## film of La(0001) [P6₃/mmc] on BeO(112̄0) [P6₃mc]
r2SCAN+rVV10 results
remark: this method failed a lab check: work of separation
work of separation: 1.02 J m⁻²

## Fm-3m Ar(110) on I-43d Bi4Si3O12(110)
r2SCAN+rVV10 results
work of separation: 0.121 J m⁻²
shortest interatomic distance across the interface: 3.19 angstrom
interface dipole: -0.178 eV

## film of Mg(0001) [P6₃/mmc] on IrSi(101) [Pnma], lattice match 4
r2SCAN+rVV10 results
work of separation: 2.57 J m⁻²
shortest interatomic distance across the interface: 2.62 angstrom
Φ(film) − Φ(substrate): -1.35 eV

## film of SrMg(100) [Pm3̄m] on MgO(100) [Fm3̄m]
r2SCAN+rVV10 results
remark: this method failed a lab check: work of separation
work of separation: 0.781 J m⁻²

## film of SnO₂(100) [P4₂/mnm] on MgCl₂(0001) [P3̄m1]
r2SCAN+rVV10 results
work of separation: 0.231 J m⁻²
shortest interatomic distance across the interface: 3.12 angstrom
interface dipole: 0.326 eV

## film of ZrTe(101̄0) [P6̄m2] on NaCl(100) [Fm3̄m], lattice match 2
r2SCAN+rVV10 results
remark: this method failed a lab check: work of separation
work of separation: 0.321 J m⁻²

## Ag(111) on a TiO₂(101) (anatase structure) substrate
r2SCAN+rVV10 results
remark: this method failed a lab check: a work of adhesion's change between two substrates
work of separation: 0.660 J m⁻²
work of adhesion Wad (at most 2γ_metal): 0.657 J m⁻²
wetting angle: 118 °

## film of GaAs(100) [F4̄3m] on ZnAs₂(100) [P2₁/c]
r2SCAN+rVV10 results
work of separation: 1.15 J m⁻²
shortest interatomic distance across the interface: 2.41 angstrom
interface dipole: 1.07 eV